With HSE06@PBE, we obtain for wurtzite SiGe [P63mc] a calculated smallest direct gap of 0.941 eV.

Calculations on Sr$_2$HfSnO$_6$ [P4/mbm, tetragonal] with HSE06@PBE yield a calculated smallest direct gap of 4.309 eV.

Calculations on Mg$_3$Zn$_2$O$_5$ [I4/mmm, tetragonal] with revTPSS yield a calculated smallest direct gap of 3.045 eV.

With HSE06@PBE, we obtain for Ba$_2$InNbO$_6$ [P4/mmm, tetragonal] (+3% biaxial strain in the (001) plane) a calculated smallest direct gap of 3.292 eV.

With hybrid DFT (HSE06), we obtain for double perovskite Cs$_2$CuBiCl$_6$ a calculated smallest direct gap of 3.135 eV.

Calculations on an ultrathin sheet of MgGe$_2$O$_3$ with DFT-LDA yield a calculated smallest direct gap of 2.502 eV.

Calculations on KNaCl$_2$ [P$\bar{3}$m1, trigonal] (+0.75% biaxial strain in the (0001) plane) with PBE0 yield a calculated smallest direct gap of 6.979 eV.

With TASK, we obtain for GeSc$_2$Se$_2$Te$_2$ [I$\bar{4}$m2, tetragonal] (-3.6% biaxial strain in the (001) plane) a calculated smallest direct gap of 1.076 eV.

With DFT (PBEsol), we obtain for Cu$_2$BiGaO$_4$ [P$\bar{3}$m1, trigonal] a calculated smallest direct gap of 1.232 eV.

With HSE06@PBE, we obtain for SnSi$_4$Ge$_5$ [I$\bar{4}$, tetragonal] (+0.8% uniaxial strain along [001]) a calculated smallest direct gap of 1.711 eV.

With hybrid DFT (HSE06), we obtain for Pb$_2$TeS [P4/mmm, tetragonal] (+1.8% shear strain between [110] and [001]) a calculated smallest direct gap of 0.589 eV.

With HSE06@PBE, we obtain for CdS [P6$_3$mc, hexagonal] (+0.75% uniaxial strain along [0001]) a calculated smallest direct gap of 2.051 eV. In the lab, unstrained CdS (sphalerite, F-43m) shows a band gap of 2.42 eV (298 K).

Calculations on Ga$_2$AlPAs$_2$ [Cm, monoclinic] (+2% biaxial strain in the (001) plane) with HSE06@PBE yield a calculated smallest direct gap of 1.788 eV.

With PBE0, we obtain for LiCuFBr [R3m, rhombohedral] a calculated smallest direct gap of 3.075 eV.

Calculations on Pb$_2$ZrTiO$_6$ [Pmm2, orthorhombic] (started as Pmm2) with r2SCAN0 yield a calculated smallest direct gap of 4.674 eV.

Calculations on Ge$_2$CO$_2$ [I$\bar{4}$m2, tetragonal] with PBE0@PBE yield a calculated smallest direct gap of 3.482 eV.